DFT results

| Compound | Symmetry | Theory | Energy of the first plasmon for the polarisation of highest conductivity or averaged over polarisations [eV] |
|---|---|---|---|
| NbWO4F2 | P4/mmm | r2SCAN, for the best-conducting or the mean polarisation | 1.88 |